First-principles data

When Nb3V on amorphous ZrO2 is calculated with r²SCAN (remark: a learned potential made the glass; this method failed a lab check: effective work function on HfO₂), the effective work function is 3.925 eV.
When a crystalline Ta3ZrC4 gate electrode on a-HfO2, interfacial oxygen 2 nm⁻² is calculated with r²SCAN (remark: a learned potential made the glass; this method failed its lab check), the effective work function is 4.641 eV.
When a crystalline AlRu gate electrode on a-Al2O3, interfacial oxygen 4.5 nm⁻² is calculated with r²SCAN (remark: a learned potential made the glass; this method failed its lab check), the effective work function is 4.502 eV.
We ran r²SCAN on an Y3Zr gate electrode on a-Al2O3 (remark: a learned potential made the glass; this method failed a lab check: effective work function on HfO₂) and found that its effective work function is 3.389 eV.